Computed values

With r2SCAN+SOC, we obtain for a neutral C vacancy (site 3 of 3) in SnSi5C3Ge3 (Pmm2) (48-atom supercell, referenced to the pure elements) (remark: doubtful: it includes the strain energy of another functional's geometry) a formation energy E_f of 1.06 eV. Calculations on a neutral Ag vacancy in AlAgYCa (F-43m) (32-atom supercell, referenced to the pure elements) with HSE06 (remark: doubtful: it includes the strain energy of another functional's geometry) yield a formation energy E_f of 1.13 eV. With r2SCAN+rVV10, we obtain for a neutral Ir vacancy (next to 1 Co, 8 Ir and 3 Ni) in Ir6CoNi (C2/m) (32-atom cell, from the pure elements) (remark: doubtful: it includes the strain energy of another functional's geometry) a formation energy E_f of 2.25 eV. With PBEsol, we obtain for neutral interstitial O in RuTa15 (Pm-3m) (32-atom simulation cell, Ru-rich chemical potentials) a formation energy E_f of -3.76 eV. With HSE06, we obtain for a neutral Pt vacancy in GaNiPt2 (P4/mmm) (32-atom supercell, referenced to the pure elements) (remark: doubtful: it includes the strain energy of another functional's geometry) a formation energy E_f of 1.62 eV. With LAK, we obtain for neutral Pt on the In site in InPt4P (P4/mmm) (24-atom supercell, referenced to the pure elements) (remark: doubtful: it includes the strain energy of another functional's geometry) a formation energy E_f of 1.82 eV. Calculations on a neutral Mg vacancy in In4La3Mg2 (C2/m) (36-atom supercell, referenced to the pure elements) with SevenNet-0 (machine-learned potential) yield a formation energy E_f of 0.69 eV. Calculations on neutral P on the N site (site 1 of 2) in Ga6N2P3As (P3m1) (36-atom supercell, referenced to the pure elements) with PBEsol+D3(BJ) (remark: doubtful: it includes the strain energy of another functional's geometry) yield a formation energy E_f of -0.96 eV. Calculations on neutral interstitial H in Tl3RbI4 (Cmmm) (32-atom supercell, referenced to the pure elements) with PBEsol yield a formation energy E_f of 1.96 eV. With PET-OMAD-S (machine-learned potential), we obtain for a neutral Ag vacancy (8-fold site) in Ag4Sr (I4/mmm) (25-atom simulation cell, Ag-rich chemical potentials) a formation energy E_f of 0.52 eV. Calculations on a neutral Ge vacancy (site 3 of 10) in Ge5Si2 (R3m) (42-atom simulation cell, Si-rich chemical potentials) with r2SCAN+SOC (remark: doubtful: it includes the strain energy of another functional's geometry) yield a formation energy E_f of 2.79 eV. Calculations on a neutral Hg vacancy (site 3 of 3) in Cd2Hg5Te7 (I-4m2) (28-atom cell, from the pure elements) with HSE06 (remark: doubtful: it includes the strain energy of another functional's geometry) yield a formation energy E_f of 2.48 eV. Calculations on a neutral La vacancy in Zn4LaMg2 (I4/mmm) (28-atom supercell, referenced to the pure elements) with rMS-RPBEl (remark: doubtful: it includes the strain energy of another functional's geometry) yield a formation energy E_f of 2.03 eV. With SevenNet-0 (machine-learned potential), we obtain for a neutral P vacancy (site 3 of 4) in ordered InP0.875As0.125 (Pmmm) (32-atom supercell, referenced to the pure elements) a formation energy E_f of 0.73 eV. With r2SCAN, we obtain for a neutral Ga vacancy in TiNbGaC (P-3m1) (32-atom cell, from the pure elements) a formation energy E_f of 2.85 eV. Calculations on a neutral La vacancy in KLaTi2O6 (Imm2) (40-atom cell, from the pure elements) with HSE06 (remark: doubtful: it includes the strain energy of another functional's geometry) yield a formation energy E_f of 13.60 eV. Calculations on a neutral Ta vacancy (4-fold site) in T2-Ta5B2Si (I4/mcm) (32-atom cell, from the pure elements) with r2SCAN+rVV10+SOC (remark: doubtful: it includes the strain energy of another functional's geometry) yield a formation energy E_f of 3.19 eV. Calculations on a neutral Zn vacancy in ZnNi5Sc4 (P4/mmm) (40-atom supercell, referenced to the pure elements) with SevenNet-l3i5 (machine-learned potential) yield a formation energy E_f of 1.51 eV. Calculations on a neutral native P interstitial in In8PAs3Sb4 (R3m) (48-atom supercell, referenced to the pure elements) with PBEsol yield a formation energy E_f of 1.75 eV. Calculations on a neutral S vacancy (site 5 of 9) in ZrHf4S9Te (P3m1) (45-atom supercell, referenced to the pure elements) with r2SCAN+rVV10+SOC (remark: doubtful: it includes the strain energy of another functional's geometry) yield a formation energy E_f of 4.59 eV. Calculations on a neutral Cu vacancy in Cu2Ni3Ge2 (R-3m) (28-atom cell, from the pure elements) with PET-OMAD-S (machine-learned potential) yield a formation energy E_f of 0.70 eV. With r2SCAN, we obtain for a neutral Fe vacancy in Mg2FeO4 (I41/amd) (28-atom cell, from the pure elements) a formation energy E_f of 8.71 eV. Calculations on a neutral Cu interstitial in CaCu2Zn9 (P6/mmm) (36-atom cell, from the pure elements) with PET-OMAD-S (machine-learned potential) yield a formation energy E_f of 0.70 eV. Calculations on neutral Ti on the Zr site (site 2 of 2) in ordered Zr0.5Ti0.5N (P-3m1) (48-atom supercell, referenced to the pure elements) with HSE06 (remark: doubtful: it includes the strain energy of another functional's geometry) yield a formation energy E_f of 0.28 eV.